rVV10 run on bismuth disulfide (space group C2/m) finished: computed smallest direct gap = 1.207 eV
HSE06 run on YAgSe2 (space group C2) finished: computed smallest direct gap = 2.941 eV
HSE06 run on La5YO9 (space group P31m) finished: computed smallest direct gap = 5.418 eV
r2SCAN+SOC run on InGa4P5 (space group R3m) finished: computed smallest direct gap = 1.495 eV